TaNb₂ (space group Fd3̄m, cubic) by DFT-PBEsol -> calculated energy band gap 0.00 eV
HfSSe (space group P63mc), +1.5% uniaxial strain along [1-100] by rev-vdW-DF2 -> total energy per atom referenced to zero strain 1.908 meV per atom, uniaxial stress (+ tensile, − compressive) 1.791 GPa